DFT results

Sr3SeCl4 (space group P21/m) by PBE → density 3.28 g/cm³, energy above competing phases 30 meV/atom, cohesive energy 4.04 eV/atom
Zr$_{3}$N$_{2}$Se$_{2}$Br$_{2}$ (space group C2/m) by r2SCAN+rVV10 → net moment 0.00 μB/atom